{"formula": "Ba2Ca2ZnCdS6", "sg": "Amm2", "xc": "hybrid DFT (HSE06)", "remark": "doubtful: it includes the strain energy of another functional's geometry", "mixing energy relative to BaCaZnS₃ and BaCaCdS₃ in the Cmcm structure [meV atom⁻¹]": 1.476}